Computed values

TaSi2 in P6222, randomly placed Ta atoms on Si sites, 12.2 per 100 lattice sites, or 18% of the Si sites | PBEsol | typical spacing from one tantalum atom to the closest other tantalum atom: 2.75 Å | typical nearest-neighbor distance from Ta to Si: 2.62 Å | typical spacing from one silicon atom to the closest other silicon atom: 2.59 Å
CTa in Fm-3m, vacancies created by randomly removing Ta atoms, 24% of Ta sites, equivalent to 12.0 per 100 total lattice sites | PBEsol (remark: some light atoms bonded to each other) | typical spacing from one tantalum atom to the closest other tantalum atom: 3.04 Å | typical nearest-neighbor distance from Ta to C: 2.11 Å | typical spacing from one carbon atom to the closest other carbon atom: 3.00 Å